DFT results

Compound; Symmetry; Case; Theory; Remark; Result
tetragonal Ni₃Fe; I4/mmm, No. 139; Mo_Fe, 1/8 substitution; DFT-PBEsol; -; "a 3.495 Å; unit-cell edge length c 7.001 Å; mean dopant–neighbour distance over the 12 closest atoms 2.492 Å; change in cell volume per atom 0.977 %"
CsCl-type YRh; -; (1 1 0) face, film 9.6 angstroms in thickness; rev-vdW-DF2; doubtful: it includes the strain energy of another functional's geometry; surface energy γ 1.49 J/m^2
rock-salt RbH; Fm3̄m, No. 225; (1 1 0) face, film 8.4 angstroms in thickness; optB86b-vdW; -; E_vac − E_CBM 1.42 eV
triclinic ordered InGa₀.₅Al₀.₅Se₂S; P1, No. 1; -; PET-OMat-S (machine-learned potential); -; "Voigt–Reuss–Hill shear modulus 18.62 GPa; Young's modulus E in the Hill approximation 50.83 GPa; highest zone-center phonon frequency of the computed cell 322.0 1/cm; enthalpy of mixing ΔH_mix from the R3 end members In₂GaAlSe₆ and In₂GaAlS₆ 7.267 meV per atom; Hill-averaged Poisson ratio 0.365; polycrystalline longitudinal sound velocity 4.137 km s⁻¹"